Calculated properties

r2SCAN+rVV10 with HSE06 band edges predicts that the interface between Mo (110) and La$_2$O$_3$ (0001) has an electron barrier of 1.07 eV.
r2SCAN+rVV10 with HSE06 band edges gives P63/mmc Ti2AlN(10-10) on P21/m ZrSe3(001) (remark: this method failed a lab check: a barrier's change between two metals on one substrate) an electron barrier of 0.14 eV and a hole barrier of 0.81 eV.
r2SCAN with HSE06 band edges predicts that the interface between Lu$_3$Si$_5$ and ZnTe (001) (remark: this method failed a lab check: a barrier's change between two contacts on one III–V crystal; this method failed a lab check: a barrier's change between two nitrides or other such compounds on Si or Ge) has an electron barrier of 1.24 eV and a hole barrier of 0.72 eV.
r2SCAN with HSE06 band edges predicts that the interface between ReSi and diamond (110) (remark: this method failed its lab check) has an electron barrier of 4.44 eV and a hole barrier of 0.86 eV.
r2SCAN with HSE06 band edges gives the interface between Cr and Ga$_2$AsSb (001) (remark: this method failed a lab check: a barrier's change between two contacts on one III–V crystal; this method failed a lab check: a barrier's change between two nitrides or other such compounds on Si or Ge) an electron barrier of 0.15 eV and a hole barrier of 0.26 eV.
r2SCAN+rVV10 with HSE06 band edges gives a P4$_2$/mnm MoO$_2$ (100) contact to I$\bar{4}$2d CuGaSe$_2$ (103) (remark: this method failed a lab check: a barrier's change between two metals on one substrate) an electron barrier of 0.92 eV and a hole barrier of 0.44 eV.
r2SCAN+rVV10 with HSE06 band edges gives monolayer PtSe2 on ZrSiTe (remark: this method failed a lab check: a barrier's change between two contacts, against spectra) an electron barrier of 0.941 eV and a hole barrier of 0.80 eV.
r2SCAN with HSE06 band edges predicts that the interface between ZrCu$_5$ and Si (111) (remark: this method failed its lab check) has an electron barrier of 0.37 eV and a hole barrier of 0.74 eV.
r2SCAN with hybrid band edges gives an amorphous Zn$_{0.9}$Y$_{0.1}$O$_{1.05}$ gate dielectric on 4H-SiC (remark: a learned potential made the glass; this method failed a lab check: barrier for electrons) an electron barrier of -1.735 eV.
r2SCAN with HSE06 band edges gives Zr3Cu4Si2 on CdSe(000-1) (remark: this method failed its lab check) an electron barrier of 0.06 eV and a hole barrier of 1.36 eV.
DFT-r2SCAN gives W dopant on the interfacial Ti site of the Ti$_5$Si$_3$(0001)/Si(111) contact (1.95 x 10^14 cm^-2) (remark: an idealized interface; this method failed its lab check) an electron barrier of 0.47 eV and a hole barrier of 0.31 eV.
r2SCAN with HSE06 band edges predicts that the interface between Ba and AlGaSb$_2$ (110) (remark: this method failed a lab check: a barrier's change between two contacts on one III–V crystal; this method failed a lab check: a barrier's change between two nitrides or other such compounds on Si or Ge) has an electron barrier of 0.27 eV and a hole barrier of 0.58 eV.
r2SCAN with hybrid band edges predicts that an amorphous Ta$_{0.6}$Zr$_{0.4}$O$_{2.3}$ gate dielectric on GaN (remark: a learned potential made the glass; this method failed a lab check: barrier for electrons) has an electron barrier of 1.299 eV.
r2SCAN with HSE06 band edges predicts that IrGa on GaN(0001) (remark: this method failed its lab check) has an electron barrier of 0.22 eV and a hole barrier of 2.93 eV.
r2SCAN+rVV10 with HSE06 band edges gives a P$\bar{3}$m1 Sc$_2$C (01$\bar{1}$1) contact to F$\bar{4}$3m ScPdSb (110) (remark: this method failed a lab check: a barrier's change between two metals on one substrate) an electron barrier of 0.46 eV and a hole barrier of -0.06 eV.
r2SCAN with HSE06 band edges predicts that the interface between Ti$_2$Pd$_3$ and c-BN (110) (remark: this method failed its lab check) has an electron barrier of 3.20 eV and a hole barrier of 2.58 eV.
r2SCAN with HSE06 band edges predicts that the interface between Nb$_2$AlC and AlGaN$_2$ (10$\bar{1}$0) (remark: this method failed its lab check) has an electron barrier of 1.98 eV and a hole barrier of 2.20 eV.
r2SCAN with hybrid band edges predicts that an amorphous Lu$_{0.9}$Zr$_{0.1}$O$_{1.55}$ gate dielectric on GaN (remark: a learned potential made the glass; this method failed a lab check: barrier for electrons) has an electron barrier of 1.423 eV.
r2SCAN with HSE06 band edges predicts that the interface between Cu$_2$As and AlGaN$_2$ (000$\bar{1}$) (remark: this method failed its lab check) has an electron barrier of 3.56 eV and a hole barrier of 0.62 eV.
r2SCAN+rVV10 with HSE06 band edges predicts that a Fm$\bar{3}$m VH$_2$ (111) contact to Fm$\bar{3}$m HfO$_2$ (111) (remark: this method failed a lab check: a barrier's change between two metals on one substrate) has an electron barrier of 1.61 eV and a hole barrier of 3.82 eV.
r2SCAN with HSE06 band edges predicts that the interface between Nb and c-BN (110) (remark: this method failed its lab check) has an electron barrier of 3.07 eV and a hole barrier of 2.71 eV.
r2SCAN with HSE06 band edges predicts that the interface between HfSi$_2$ and Si (111), with segregated Zr (remark: this method failed its lab check) has an electron barrier of 0.47 eV and a hole barrier of 0.65 eV.
r2SCAN+rVV10 with HSE06 band edges predicts that the interface between CuAu (101) and BaO (001) has an electron barrier of 1.93 eV.
r2SCAN with HSE06 band edges gives the interface between VRh and In$_2$AsP (110) (remark: this method failed its lab check) an electron barrier of -0.08 eV and a hole barrier of 0.83 eV.